First-principles data

| Formula | System | Theory | Remark | (+1/-1) charge transition level above the VBM of 4H-SiC [eV] |
|---|---|---|---|---|
| H interstitial near SiO2 on polar-face 4H-SiC | 2.0 Å into the amorphous SiO2 from interface 2, the C face, (000-1), of 4H-SiC against SiO2, bonded to 1 O at charge +1, bonded to 1 C at charge -1 | TASK | one site in one model; its depth differs with its charge; the same calculation in HSE06 missed its lab check | 0.79 |